We ran PET-OMAD-S+D3(BJ) (machine-learned potential) on MgCd2Zn3Te6 (Pmm2, No. 25) and found that its lowest optical phonon at the zone centre (negative if imaginary) is 27.25 cm⁻¹, its mean lattice thermal conductivity at 300 K is 3.861 W/(m K) and its mean lattice thermal conductivity at 300 K with a single isotope of each element is 3.946 W/(m K).

When BaCaSr4In2O2 (I4/mmm, No. 139) ([001]–[100] shear strain: +3.38%) is calculated with r2SCAN, the lowest optical phonon at the zone centre (negative if imaginary) is 20.02 cm⁻¹.

When W2RuAl (Cmmm, No. 65) is calculated with PBEsol, the lowest optical phonon at the zone centre (negative if imaginary) is 45.87 cm⁻¹.

We ran PBEsol on Cd3ZnSe2Te2 (R3m, No. 160) and found that its lowest optical phonon at the zone centre (negative if imaginary) is 26.54 cm⁻¹.

When MgC2 (magnesium dicarbide) (P42/mnm, No. 136) is calculated with rev-vdW-DF2, the lowest optical phonon at the zone centre (negative if imaginary) is -107.0 cm⁻¹.

When CeCuGe (P63/mmc) (-0.8% biaxial strain in the (0001) plane) is calculated with PET-OMat-S (machine-learned potential), the lowest optical phonon at the zone centre (negative if imaginary) is 57.81 cm⁻¹.

We ran PBEsol on Zr4In2BC (P-3m1, No. 164) and found that its lowest optical phonon at the zone centre (negative if imaginary) is 57.35 cm⁻¹, its resistivity from phonons at 300 K (in the basal plane) is 22.02 μΩ cm, its resistivity from phonons at 300 K (along c) is 272.2 μΩ cm, its electron-phonon coupling constant λ is 0.464 and its electrons' mean free path at 300 K is 5.541 nm.

We ran PBEsol on PdP2 (palladium diphosphide) (C2/c, No. 15) and found that its lowest optical phonon at the zone centre (negative if imaginary) is 117.9 cm⁻¹, its mean lattice thermal conductivity at 300 K is 35.50 W/(m K) and its mean lattice thermal conductivity at 300 K with a single isotope of each element is 37.68 W/(m K).